Simulation summary

A surface Co atom (bonded to 7 Si, and to C of the adsorbate; 0.3 Å below the adsorbate-free surface's top heavy atom) beside reacted Co(CO)3(NO) (split into C2CoNO3 (on Co and Si) and CO (on Co)) on clean CoSi<sub>2</sub>(111) surface with Si–Co–Si trilayer termination (adsorbed at an areal density of 0.91/nm²) was studied in PBEsol ΔSCF on r2SCAN+rVV10 geometries (remark: its lab check passed, but had no case like this; its calibration, in a metal, may not carry over; other products may be lower), where its core-level Co 2p3/2 binding energy (from the Fermi level, calibrated to one measured line) equals 779.09 eV.

A C atom (in C2H5; bonded to 2 H and C, and to 3 Co of the surface) of reacted AlEt3 (split into C4H10Al (on Co) and C2H5 (on Co)) on bare Co(0001) (coverage 1.19 per nm²) was studied in RPBE ΔSCF on r2SCAN+rVV10 geometries (remark: its lab check passed, but had no case like this; other products may be lower), where its core-level C 1s binding energy (from the Fermi level, calibrated to one measured line) equals 284.22 eV.

CH2C(CH2)NH adsorbed on Al-terminated θ-CuAl2(001) was studied in rev-vdW-DF2 (remark: this method missed its lab check; the surface itself rearranges), where its formation energy (against CH4(g), NH3(g) and H2(g)) equals 1.65 eV.

Within PBEsol on r2SCAN geometries, a recoiling O atom in Al<sub>2</sub>O<sub>3</sub> (corundum structure, PKA coordinated by 4 Al, 190-atom supercell at 0 K, recoil direction [-0.77 -0.23 1 0.05], 53° from the direction to a bonded neighbor, impact parameter 0.6 Å with the O atom 2.5 Å ahead, single trajectory, PKA energy 24.8 eV) (remark: not checked against measurements) is found to have an energy stored in the relaxed damage of 10.60 eV.

CH<sub>3</sub>OH(ads) → CH<sub>3</sub>(ads) + OH(ads) on F-covered Mo(110), initial F coverage 10.7 atoms nm⁻² (slab area 1.12 × 10⁻¹⁴ cm² per cell) was studied in harmonic transition-state theory on r2SCAN+rVV10//rev-vdW-DF2 (remark: the same calculation in rev-vdW-DF2 missed its lab check on clean surfaces' barriers; the layer has a lower arrangement that the search missed; counts from the reactant's rearranged layer; the top may be too high, as its layer is in a higher form than the reactant's), where its log10 of the backward rate constant in s⁻¹ (300 °C, per site at unit coverages) equals -7.6.

Within BEEF-vdW + harmonic transition-state theory on rescaled rev-vdW-DF2 geometries and vibrations, penetration of atomic carbon into the silicon-terminated (011) surface of IrSi (axes b < a < c, 1.3 C atoms/nm², from its most stable site on the surface to that up to 2.15 Å deep) (remark: not checked against measurements) is found to have a log10 of the rate constant in s⁻¹ (200 °C) of -3.8, a log10 of the rate constant in s⁻¹ (300 °C) of -0.8 and a log10 of the rate constant in s⁻¹ (400 °C) of 1.2.

the N_O defect in a-In-Ga-Zn-O with a cation ratio of In:Ga:Zn = 1:2:1 (O site, defect-free cell: d(O–Ga) = 1.88 Å, d(O–Zn) = 2.03, 2.12 Å, d(O–In) = 2.32 Å) was studied in DD-PBE0 (remark: a learned potential made the glass; not checked against measurements, and a related check on crystals missed; one site in one model), where its transition level below conduction band (+1/-1) equals 1.87 eV and its transition level above valence band (+1/-1) equals 1.93 eV.

Within r2SCAN-D4/SMD//B3LYP-D4 with no outer waters, the aqueous equilibrium [TaO(OH)3(H2O)2] + C4H6O4 ⇌ [TaO(C4H5O4)(OH)2(H2O)2] + H2O (ligand, in any protonation state: succinate) (remark: not checked against measurements, and ωB97M-V/SMD's mean absolute error on binding constants is 8.1 log units) is found to have a log10 of the equilibrium constant at 25 °C of 4.3.